Cd1 Cu1 Y1 (space group I4mm, #107) / PET-OMAD-S (machine-learned potential) / C44: 37.44 GPa / Poisson's ratio (Voigt–Reuss–Hill average): 0.354 / speed of sound (longitudinal, polycrystalline): 3.693 km s⁻¹ / S-wave velocity of the polycrystalline material: 1.756 km s⁻¹ / elastic Debye temperature θD: 216.7 K
Br3 Cl1 K1 Pd1 Rb1 (space group Pm, #6) / HSE / average Br nearest-neighbor distance: 2.444 Å / average Cl nearest-neighbor distance: 2.330 Å